Calculated properties

LDA predicts that HfAg5 [P-62m] has a density of states within about 0.2 eV of the Fermi energy of 0.579 states/eV per atom. r2SCAN predicts that V2Ru3Zn [P4/mmm] (-2.4% uniaxial strain along [001], other dimensions held) has a density of states within about 0.2 eV of the Fermi energy of 0.627 states/eV per atom, an E_strain of 9.129 meV per atom and a uniaxial stress σ (positive in tension) of -9.354 GPa.